Computed values

LDA (VWN) predicts that AlPS4 (I222) (remark: doubtful: it includes the strain energy of another functional's geometry) has a relative total energy (P-42c phase taken as zero) of 14.81 meV/atom.